Computed values

LAK on r2SCAN geometries predicts that a Ga atom (bonded to 4 O; 3.21 Å from the defect) at interstitial H (charge -1; as a hydroxyl; nearest metals Zn at 2.4 Å, Ga at 2.5 Å, In at 2.6 Å, Zn at 2.7 Å and Zn at 2.7 Å) in a-In–Ga–Zn–O with cation ratio In:Ga:Zn = 1:4:1 (remark: such values missed their lab check; a learned potential made the glass; it may ionize in a larger cell; metals trap two of the electrons, and in HSE06 such forms are almost never as stable as charge +1; the sign means little, as η is near 1) has a quadrupole interaction constant C_Q of the ⁷¹Ga nucleus of 13.2 MHz. LAK on r2SCAN geometries predicts that a Ga atom (bonded to 4 O at 1.83 to 1.91 Å) (the lower in coupling of 2 such) in amorphous InGaO_x (In/Ga = 1/2) (quenched sample no. 3, free of defects) (remark: such values missed their lab check; a learned potential made the glass) has a quadrupole interaction constant C_Q of the ⁷¹Ga nucleus of 18.0 MHz.